When a free-standing 0.42 nm thick (110) film of IrAl [Pm-3m] (2 atomic layers) is calculated with DFT (r2SCAN), the density of states at the Fermi level is 0.620 states/(eV atom).
We ran ωB97X-D3(BJ) on the product complex of the gas-phase ligand exchange TiCl4 + AlH3 → TiHCl3 + AlH2Cl (singlet) and found that its Al-Cl distance (bond that the reaction forms) is 2.09 Å and its Al-Cl Mayer bond order (bond that the reaction forms) is 1.19.
We ran HSE06-D3(BJ)//r2SCAN+rVV10 on the reaction O-H* + Ru(EtCp)2 → O-Ru(EtCp)* + EtCpH (Ru(EtCp)2 = bis(ethylcyclopentadienyl)ruthenium) at a full inhibitor layer of butylphosphonic acid (bound by BuPO3H2 + OH* → PC4H10O3* + H2O; 1.4 per nm²), less one molecule per cell, on amorphous WO3 with 4.1 × 10¹⁴ OH/cm² (model of W native oxide) (1.46 nm² cell) (remark: not checked against measurements; one patch of a glass that a learned potential made) and found that its reaction energy (from the separated reactants to the adsorbed products) is -0.07 eV.
When the band of the O-H stretch of hydrogen-bonded OH bonded to Si (the highest in wavenumber of 3 such; one mode per cell) at the reacting site before the step O-H* + O-Hf(C5H5)(NMe2)2* → (O)2Hf(C5H5)(NMe2)* + HNMe2 (earlier: HfCp(NMe2)3 binds at O-H and loses NMe2 as HNMe2) on amorphous SiO2 with 4.1 OH/nm² (1.5 nm² cell) is calculated with rev-vdW-DF2 (remark: such values missed their lab check in r2SCAN+rVV10; one small patch, and a learned potential made the glass), the harmonic wavenumber is 3373 cm-1.
We ran hybrid DFT (HSE06) on a Se-on-O substitution in IGZO [P2/m] (with its cations ordered, on the O site with 2 Ga + 2 Zn neighbours at a mean 2.03 Å, net spin 0 μB at charge +2 and 1 μB at charge +1) (remark: one charge is never the lowest (negative U); such values missed their lab check) and found that its relaxation energy (charge +2, from the geometry of charge +1) is 1.78 eV.
When a Ga atom (neighbours O at 1.86, 1.89, 1.93, 1.98 and 2.14 Å; nearest metal Ga at 2.73 Å; 2.39 Å from the defect) at an O vacancy holding two H (charge +1; as two H on metals; the missing O was bonded to 2 Ga and 2 Zn; nearest metals Ga at 2.0 Å, Zn at 2.0 Å, Zn at 2.3 Å, Ga at 2.4 Å and Ga at 3.3 Å) in a-GaZnO (Ga:Zn = 5:1) is calculated with HSE06 on r2SCAN geometries (remark: a learned potential made the glass; this method's Ga and In couplings were 30 to 70% too small in two measured radicals; the isotropic part lacks core polarization; this form is never the stable one in HSE06), the isotropic ⁶⁹Ga hyperfine coupling is -62.6 MHz, the principal ⁶⁹Ga hyperfine value (smallest in size) is -61.2 MHz, the principal ⁶⁹Ga hyperfine value (middle in size) is -62.0 MHz and the principal ⁶⁹Ga hyperfine value (largest in size) is -64.7 MHz.
We ran CCSD(T)//PBE0-D3(BJ) on the gas-phase reaction Sc(NMe2)3 → Sc(NMe2)2 + NMe2 (remark: not checked against measurements) and found that its bond dissociation enthalpy at 298 K is 375.5 kJ/mol.
We ran DFT (LDA) on wurtzite AlN with Y on 16.7% of the cation sites ((0001) film at -3% biaxial strain, one quasi-random Al40Y8N48 cell) (remark: not checked against measurements) and found that its lattice constant a is 3.109 Å and its lattice constant c is 5.160 Å.
When the Ti interstitial in 2H-tungsten diselenide (with the pure elements as reservoirs) is calculated with hybrid DFT (HSE06) (remark: a lower state may be missing; a hybrid suits this metal reservoir poorly; not checked against measurements), the formation energy with Fermi level in mid gap is 1.59 eV, the most stable charge with Fermi level in mid gap is 2 e, the formation energy with Fermi level at valence band top (charge +2) is 0.08 eV, the formation energy with Fermi level at valence band top (charge +1) is 1.16 eV and the formation energy with Fermi level at valence band top (charge 0) is 2.61 eV.
We ran DFT (r2SCAN) on the Σ49 (9-14)[11-2] symmetric tilt grain boundary in fcc Rh and found that its radius of the largest interstitial hole, to the nearest nucleus is 2.24 Å.
We ran r2SCAN + Boltzmann transport with a constant mean free path on As1 Pd2 [Cmc21] (r2SCAN structure, axes a < c < b) (remark: this method missed its lab check; the bands' parts of the mean Hall coefficient nearly cancel, so unequal scattering could change even its sign) and found that its apparent carrier density from the size of the mean Hall coefficient at 295 K is 2.99 ×10²² cm⁻³ and its Hall mobility at 295 K per nm of mean free path is 0.823 cm²/(V s).
We ran CCSD(T) with measured sublimation enthalpies and rev-vdW-DF2's formation energy of the solid on the reaction Ti(N(CH3)2)3Cp(g) + Si2Cl6(g) + 4 H2(g) → TiSi2(s) + 3 CH3NCH2(g) + 5/2 C2H4(g) + 6 HCl(g) and found that its reaction enthalpy at 298 K is 7.84 eV.
When a freestanding ZrO2 membrane with (001) faces and 2 cation layers, derived from the tetragonal P42/nmc polymorph (indexed on a 3.6 × 3.6 × 5.2 Å cell, with 2 × (O replaced by 2 F) on each face per 26 Å² cell) is calculated with r2SCAN+rVV10 (remark: not checked against measurements; the film left that phase as it relaxed, and what it became depends on the search), the spacing between cation layers 1 and 2 (counted from the surface, mean of both faces) is 2.707 Å.
We ran r2SCAN+rVV10 on an inhibitor layer of trimethylamine (bound by NMe3 → C3H8N* + ½ H2) on bare (110) face of tungsten (1.48 nm² cell) (remark: this method missed its lab check on layers' densities and losses; its electronic state is in doubt) and found that its saturation coverage (until sites run out or further molecules gain over 1.2 eV less than the first) is 3.4 molecules per nm².
When iodine adatom on the (111) face of Al3Sc with both aluminum and scandium in the terminating layer is calculated with detailed balance with unit sticking on optB88-vdW//rev-vdW-DF2 (remark: the same calculation in rev-vdW-DF2 missed its lab check on binding energies), the log10 of the desorption rate constant in s⁻¹ (200 °C) is -18.3, the log10 of the desorption rate constant in s⁻¹ (300 °C) is -12.7 and the log10 of the desorption rate constant in s⁻¹ (400 °C) is -8.8.
We ran transition-state theory on rev-vdW-DF2//r2SCAN+rVV10 (no better than guessing on published processes) on the initial uptake of tetrakis(tert-butoxo)hafnium after the inhibitor butanal (100 Pa; a full layer wherever it stays) on bare W(110) versus amorphous HfO2 with 6.7 OH per nm² (precursor at 10 Pa) (remark: this method missed its lab check on sticking probabilities; first steps on ideal surfaces, not a film's selectivity; one patch of a glass that a learned potential made; this approach missed its lab check on selectivity; uptake on HfO2 is rough; uptake on W(110) may be too high) and found that its log10 of the uptake rate on W(110) over that on HfO2 (150 °C) is -33.7, its log10 of the uptake rate on W(110) over that on HfO2 (250 °C) is -29.4 and its log10 of the uptake rate on W(110) over that on HfO2 (350 °C) is -26.2.
When the α-PbO2 form of TiO2 co-doped on the Ti sublattice with 1 Sr and 2 Ta per 8 formula units (lowest arrangement found, stress-free) is calculated with DFT (LDA) (remark: the same calculation in r2SCAN+rVV10 missed its lab check; the α-PbO2-type cell is partly reconstructed; these methods wrongly put other TiO2 phases below rutile; the α-PbO2-type cell's phonons weren't tested), the energy relative to the rutile phase is -164.2 meV per formula unit.
We ran r2SCAN on r2SCAN+rVV10 geometries on a C atom (in C5MoO5; bonded to O and Mo, and to 3 Mo of the surface) of reacted Mo(CO)6 (split into C5MoO5 (on Mo and O) and CO (on Mo)) on Mo(110), with half a layer of O in threefold hollows (2×1) (coverage 0.89 per nm²) (remark: other products may be lower) and found that its Bader charge of C (ground state) is 0.17 e, its Bader charge of C (with the core hole, counting its charge) is -0.48 e and its adsorbate's gain of Bader electrons with the core hole (which overstates the charge transfer) is 1.12.
When the second saddle point along the reaction path for Si–N bond rupture by HF in water-solvated Si(OH)3-NHBH2 (cluster model for SiBN) (3 further explicit waters, etchant at 1 mol/L, associative path; at this point: Si-N breaks and H transfer) is calculated with B3LYP-D4/C-PCM, the Si-N distance (bond to the leaving group) is 1.925 Å and the magnitude of the imaginary frequency is 1089 cm-1.
We ran ωB97M-V/C-PCM//B3LYP-D4 on the Ge–H oxidation reaction between the germanium model cluster GeH(GeH3)2-H and H2O2 in water (no further explicit waters, etchant at 1 mol/L, one-step oxidation) (remark: this method missed its lab check; a closed shell was kept, though an open one is lower; probably too high, as this functional overestimates saddles with a long O-O bond) and found that its Gibbs energy of the transition state relative to the separated reactants (Ge-O forms, H-O forms, Ge-H breaks, O-O breaks and H transfer, 25 °C) is 171.0 kJ/mol.
We ran DFT (r2SCAN) on a Pt-on-Si substitution in niobium disilicide [P6222] (remark: not checked against measurements) and found that its formation energy relative to that of Pt's most stable site (extreme Nb-rich limit, where a native defect costs no energy) is 0.00 eV, its formation energy relative to that of Pt's most stable site (extreme Si-rich limit, where a native defect costs no energy) is 3.77 eV and its formation energy relative to that of Pt's most stable site (chemical potentials midway between their two extremes) is 0.36 eV.
When the etch step (*N)SiF3 + HF(g) + H2O(g) → *NH + H2O(g) + SiF4(g) (HF breaking the last Si-N back bond, with H2O as the proton's relay; once the site has reacted with 2 HF; the site also has a dative bond to *NH2) on a-Si3N4 surface model with 4.3 NH2 sites and 4.3 NH sites per nm² (at the Si that starts bonded to F at 1.61, F at 1.61, F at 1.63, N at 1.72 and N at 2.15 Å, whose 1.72 Å bond breaks, 1.16 nm² cell) is calculated with r2SCAN+rVV10 (remark: its edge-sharing tetrahedra may be unusually reactive; one patch of a glass that a learned potential made; one site of one small amorphous model; the surface is metastable, as it has a lower form), the highest occupied level of the slab (after the step, with any gaseous product gone, relative to vacuum) is -4.64 eV, the lowest unoccupied level of the slab (after the step, with any gaseous product gone, relative to vacuum) is -0.78 eV and the change in the cell's outward dipole (after the step, with any gaseous product gone, from the surface before the step) is 0.18 e Å.
We ran transition-state theory with Eckart tunneling on PW6B95-D3(BJ)//ωB97X-D3(BJ) on the abstraction reaction AlH(CH3)2 + H → AlH(CH2)(CH3) + H2 in the gas phase and found that its log10 of the rate constant in cm³ molecule⁻¹ s⁻¹ (100 °C, high-pressure limit) is -13.3, its log10 of the rate constant in cm³ molecule⁻¹ s⁻¹ (200 °C, high-pressure limit) is -12.8, its log10 of the rate constant in cm³ molecule⁻¹ s⁻¹ (300 °C, high-pressure limit) is -12.4 and its log10 of the rate constant in cm³ molecule⁻¹ s⁻¹ (400 °C, high-pressure limit) is -12.0.
We ran HSE06-D3(BJ)//r2SCAN+rVV10 on the ligand transfer F* + SiCl4 → Cl* + SiFCl3, which hands Cl to a top Al atom (originally bonded to 5 F) on amorphous AlF3 (a-AlF3) (1.39 nm² cell) (remark: not checked against measurements; one site of one small amorphous model) and found that its adsorption energy before reaction (negative if bound) is -0.74 eV, its reaction energy (from the separated reactants to the separated products) is -0.20 eV, its reaction energy (from the separated reactants to the adsorbed products, before desorption) is -0.71 eV and its desorption energy of the gaseous product is 0.51 eV.